Computed values

Q: What does PET-OMat-S (machine-learned potential) give for trigonal NiAgCu2 [P-3m1]?
A: The C44 is 37.29 GPa, the ν (Hill average) is 0.347, the polycrystalline longitudinal sound velocity is 4.617 km s⁻¹, the transverse elastic wave velocity in the polycrystal is 2.232 km s⁻¹ and the elastic Debye temperature θD is 316.6 K.

Q: What does LDA give for trigonal In3PAsSb [P3m1] (remark: doubtful)?
A: The C44 is 23.46 GPa, the ν (Hill average) is 0.314, the Vickers hardness predicted by an empirical model is 3.631 GPa, the polycrystalline longitudinal sound velocity is 4.008 km s⁻¹, the transverse elastic wave velocity in the polycrystal is 2.086 km s⁻¹ and the elastic Debye temperature θD is 227.1 K.

Task: estimate the PET-OMat-S (machine-learned potential) result for rhombohedral CdFeSeTe [R3m] (remark: not the ground state).
Answer: C44 12.78 GPa, ν (Hill average) 0.354, polycrystalline longitudinal sound velocity 3.321 km s⁻¹, transverse elastic wave velocity in the polycrystal 1.580 km s⁻¹ and elastic Debye temperature θD 172.3 K

Task: estimate the MACE-MPA-0 (machine-learned potential) result for trigonal Au2AgSn3 [P-3m1].
Answer: C44 16.60 GPa